compound; symmetry; theory; remark; energy of mixing from SrBiO3 and SrSbO3 in the R3 structure [meV/atom]
Sr2BiSbO6; R3; r2SCAN; doubtful: the cell and its end members may not have kept one structure; -153.0